Computed values

BaAl2Te4 (space group I422) by HSEsol → calculated lowest direct bandgap 2.45 eV, theoretical density 4.86 g/cm3, ΔE vs. competing phases 10 meV per atom
Na$_4$CoO$_3$ (space group Cc, no. 9) by GGA-PBE → net magnetic moment μ 0.00 Bohr magnetons per atom
PCl$_3$ (space group Pnma, no. 62) by r²SCAN+rVV10 → lattice energy 48.3 kJ/mol
FePS4 (space group C2/m) by r²SCAN+rVV10 → calculated lowest direct bandgap 0.57 eV
Lu6MnGe2 (space group P-62m) by r²SCAN → theoretical density 9.72 g/cm3, ΔE vs. competing phases 38 meV per atom, cohesion energy 4.61 eV per atom, D(E$_F$) 0.37 per eV per atom
U$_2$RuC$_2$ (space group I4/mmm, no. 139) by r²SCAN → average volume per atom 14.9 Å3/atom
monoclinic double perovskite Sr$_2$CrSbO$_6$ (space group C2/m, no. 12) by r²SCAN+rVV10 → theoretical density 6.09 g/cm3, ΔE vs. competing phases -60 meV per atom, cohesion energy 5.39 eV per atom
Zr2Al4C5 (space group R-3m) by GGA-PBE → theoretical density 4.36 g/cm3, ΔE vs. competing phases 34 meV per atom, cohesion energy 6.32 eV per atom, D(E$_F$) 0.19 per eV per atom
NiMn$_2$F$_6$ (space group C2/c, no. 15) by r²SCAN+U → net magnetic moment μ 0.00 Bohr magnetons per atom
YAc$_3$Te$_6$ (space group R$\bar{3}$c, no. 167), compare: mixture by LDA → volume in the local-density approximation 33.57 Å3/atom, E$_f$ (LDA) -1.539 eV per atom
Sc$_2$NiSi$_2$ (space group P4/mbm, no. 127) by r²SCAN → theoretical density 4.28 g/cm3, ΔE vs. competing phases 82 meV per atom, cohesion energy 5.22 eV per atom, D(E$_F$) 0.41 per eV per atom
Tm2Ag5In (space group R-3m) by GGA-PBE → theoretical density 10.01 g/cm3, ΔE vs. competing phases 31 meV per atom, D(E$_F$) 0.55 per eV per atom
K$_2$Cu$_2$TiS$_4$ (space group P4$_2$/mcm, no. 132) by GGA-PBE → theoretical density 3.13 g/cm3, ΔE vs. competing phases -69 meV per atom, cohesion energy 4.00 eV per atom
LiSr$_2$PdH$_5$ (space group Pmmm, no. 47) by HSE → heat of formation -0.55 eV per atom
Ba$_2$CaPbH$_2$ (space group Cmcm, no. 63) by GGA-PBE → calculated energy gap 0.14 eV
LaHf4Zn8 (space group P6/mmm) by r²SCAN → theoretical density 9.80 g/cm3, cohesion energy 3.44 eV per atom, D(E$_F$) 0.70 per eV per atom